Computed values

Q: What does r2SCAN+rVV10 give for MoO2Cl2 adsorbed on a full inhibitor layer of benzenethiol (bound by PhSH + NH2* → C6H5S* + NH3; 3.4 per nm²), less one molecule per cell, on amorphous Si3N4 with 4.3 NH2 and 4.3 NH per nm² (1.16 nm² cell) (remark: one patch of a glass that a learned potential made; the slab has a lower form)?
A: The nearest-neighbour distance from the molecule's O to surface H is 1.87 Å, the nearest-neighbour distance from the molecule's Mo to surface N is 2.34 Å, the z(Mo, precursor) − z(top heavy atom, undisturbed layer) is -0.9 Å and the Q_Bader(adsorbate) is -0.19 e.